First-principles data

alpha-quartz silicon dioxide (P3$_2$21), boron–hafnium defect pair (B$_{\mathrm{Si}}$–Hf$_{\mathrm{Si}}$), charge -1, atom: O with 1 B at 1.46 Å and 1 Hf at 1.89 Å, 1.5 Å from the defect
functional: r2SCAN ΔSCF
remark: such values missed their lab check
binding-energy shift of the O 1s photoemission peak from its position in the defect-free material: -3.00 eV
O 1s initial-state CLS vs. defect-free bulk: -2.23 eV
core-hole screening component of the oxygen 1s XPS chemical shift vs. the defect-free crystal: -0.77 eV